DFT results

compound & system & theory & remark & phonon thermal conductivity at room temperature with mean free paths limited to 20 nm by boundary scattering [W/mK] & phonon thermal conductivity at room temperature with mean free paths limited to 100 nm by boundary scattering [W/mK] & phonon thermal conductivity at room temperature with mean free paths limited to 1000 nm by boundary scattering [W/mK] \\
\hline
B3 AlP & Sn dopant on a P site, charge -1, defect conc. 1E20 cm-3, w/o free-carrier scattering & PBEsol (partly with r²SCAN force constants) + T-matrix and Boltzmann transport & the same calculation in r2SCAN missed its lab check on dopants that give free carriers; the defect's scattering is probably a little low & 8.93 & 16.4 & 25.1 \\